{"compound": "Al2Co2Fe", "space_group": "I4/mmm", "method": "r2SCAN", "bulk modulus [GPa]": 164}
{"compound": "Al26BP27", "space_group": "F-43m", "system": "(331) surface", "method": "r2SCAN", "remark": "may be polar", "surface energy [J/m2]": 1.30}